First-principles data

According to RPA@r2SCAN, TaNbB2 (P4/mmm) has an enthalpy of mixing ΔH_mix from the Fm-3m end members TaB and NbB of -17.94 meV per atom.